HSE06 on r2SCAN+rVV10 geometries predicts that monolayer H-MoTe2 on a polar monolayer of CuInP2S6 (√3×√3 on 1×1 cells, rotated by 30°, the polar layer strained to fit, the polar layer's dipole towards H-MoTe2, which lies on its side with the Cu) (remark: not checked against measurements) has a valence band offset (H-MoTe2's edge minus the polar layer's) of 1.279 eV, a valence band edge of H-MoTe2 relative to the vacuum below the polar layer of -5.839 eV, a conduction band offset (H-MoTe2's edge minus the polar layer's) of -0.091 eV and a conduction band edge of H-MoTe2 relative to the vacuum below the polar layer of -4.300 eV.
TASK predicts that an a-Al$_2$O$_3$ film on a-Si$_3$N$_4$ (interface no. 2) (remark: one small model of the interface; the same calculation in HSE06 missed its lab check) has a valence band offset, E$_V$(a-Si$_3$N$_4$) − E$_V$(a-Al$_2$O$_3$) of 2.10 eV and a conduction band minimum of amorphous Al$_2$O$_3$ relative to the conduction band minimum of amorphous Si$_3$N$_4$ of -0.49 eV.